1. C10H14MgN4O8 (P-1, no. 2), pressurized to 1 GPa: rVV10 (remark: doubtful) directionally averaged hole effective mass (harmonic mean) 7.623 mₑ
2. FeNb2S6 (Cm, no. 8), uniaxial strain ∥ [010]: +0.8%: r2SCAN+D3(BJ) (remark: doubtful) directionally averaged hole effective mass (harmonic mean) 2.272 mₑ
3. RbLi2BrCl2 (Immm), -1.6% uniaxial strain along [010]: HSE06 (remark: doubtful) directionally averaged hole effective mass (harmonic mean) 1.508 mₑ
4. MgZrTe2 (P63/mmc, no. 194), pressurized to 0.5 GPa: PBEsol (remark: doubtful: the gap is so narrow that the bands may be inverted) directionally averaged hole effective mass (harmonic mean) 0.764 mₑ